Calculated properties

Compound & Symmetry & System & Theory & E_form [eV atom⁻¹] \\
\hline
VGe & Pm-3m & nonmagnetic calculation & r²SCAN & 0.1 \\
Y3BiO6 & P2_1 & - & r2SCAN+rVV10 & -3.2 \\
Sc4PtGa3 & Amm2 & - & r²SCAN & -0.8 \\
ScZr3N5 & Cm & - & r²SCAN & -1.9 \\
LaPtPO & P-1 & - & r2SCAN+rVV10 & -2.2 \\
Eu3Cu2Se4 & R-3m & - & HSE & -1.6 \\
Cs2CuInCl6 & Fm-3m & - & HSEsol & -1.5 \\
B2O2S & P-1 & - & r²SCAN & -1.8 \\